First-principles data

Formula, Symmetry, System, Method, Result
Cs3Tl2Cl9, R-3c, -, r²SCAN+rVV10, energy above hull (E_hull) 0.0 meV atom⁻¹; E_coh 2.99 eV per atom; mass per unit volume 4.40 g/cc; formation energy per atom including spin-orbit coupling -1.636 eV per atom
Zn3P2S8, P-4n2, -, DFT-r2SCAN, mean polar LO phonon energy 31 meV
AuRhO2, P63/mmc, -, DFT-r2SCAN, √⟨u_c²⟩ of Au at 298 K 0.062 Å; 298 K rms displacement ⟨u_⊥c²⟩^(1/2) of gold atoms 0.085 Å; √⟨u_c²⟩ of Rh at 298 K 0.058 Å; 298 K rms displacement ⟨u_⊥c²⟩^(1/2) of rhodium atoms 0.054 Å; √⟨u_c²⟩ of O at 298 K 0.067 Å; 298 K rms displacement ⟨u_⊥c²⟩^(1/2) of oxygen atoms 0.070 Å
Mn3O2(BO3), Pbam, -, r²SCAN+U and HSE06, high-frequency dielectric constant ε_∞ 4.88; ε_0 − ε_∞ 7.79; refractive index (RI) 2.21; n_max − n_min 0.404; sub-bandgap reflectance 0.142; electronic polarizability 12.5 Å³ per formula unit
BaMn(CO3)F2, P63/m, -, r²SCAN+U, first moment of the normalized barium partial phonon density of states 88 cm⁻¹; first moment of the normalized manganese partial phonon density of states 195 cm⁻¹; first moment of the normalized carbon partial phonon density of states 1019 cm⁻¹; first moment of the normalized oxygen partial phonon density of states 507 cm⁻¹; first moment of the normalized fluorine partial phonon density of states 224 cm⁻¹
HgCd3Se4, P-43m, at 300 K, r²SCAN+rVV10, cutoff frequency for 50% of the phonon heat transport in 100 nm grains 44 cm⁻¹; cutoff frequency for 90% of the phonon heat transport in 100 nm grains 103 cm⁻¹
Cs2AgF4, Cmce, -, DFT-r2SCAN, root-mean-square displacement of fluorine atoms along a at 298 K 0.149 Å; rms displacement of F along the b axis at 298 K 0.165 Å; √⟨u_c²⟩ of F at 298 K 0.165 Å
α-quartz GeO2, -, free carriers (electrons), PBEsol on HSE06 bands, high-energy cut-off of the phonon spectrum 118 meV
Y3FeO6, Cmc21, at 600 K, r²SCAN+U, percentage ratio of third-order to harmonic forces under classical thermal sampling 22; four-phonon share of heat-carrying phonon scattering in per cent 10; percentage of lattice thermal conductivity from wave-like tunnelling 23
L12 TaCo3, Pm-3m, -, DFT-r2SCAN, root-mean-square displacement of Ta along one axis at 298 K 0.057 Å; root-mean-square displacement of Co along one axis at 298 K 0.061 Å
SnF4, I41/a, at 600 K, DFT-r2SCAN, percentage ratio of third-order to harmonic forces under classical thermal sampling 21; four-phonon share of heat-carrying phonon scattering in per cent 13; percentage of lattice thermal conductivity from wave-like tunnelling 25
SrBiO3, C2/m, -, DFT-HSE06, high-frequency dielectric constant ε_∞ 6.09; refractive index (RI) 2.47; n_max − n_min 0.093; sub-bandgap reflectance 0.179; electronic polarizability 11.7 Å³ per formula unit
rock-salt BaSe, Fm-3m, -, r²SCAN+rVV10, root-mean-square displacement of Ba along one axis at 298 K 0.104 Å; root-mean-square displacement of Se along one axis at 298 K 0.108 Å
HgCdSe2, P3m1, free carriers (electrons), HSE06 + spin-orbit coupling, thermoelectric power (TEP) at 900 K with doping of 1e+18 per cubic centimetre -237 μV K⁻¹; thermoelectric power (TEP) at 900 K with doping of 1e+19 per cubic centimetre -127 μV K⁻¹
MnPtTeO6, P-31c, -, r²SCAN+U, minimum Te–O interatomic distance 1.95 Å; minimum Pt–O interatomic distance 2.01 Å; minimum Mn–O interatomic distance 2.21 Å
NZP-type BaZr4(PO4)6, -, -, DFT-r2SCAN, high-frequency dielectric constant ε_∞ 2.90; ε_0 − ε_∞ 8.23; refractive index (RI) 1.70; n_max − n_min 0.024; sub-bandgap reflectance 0.068; electronic polarizability 48.4 Å³ per formula unit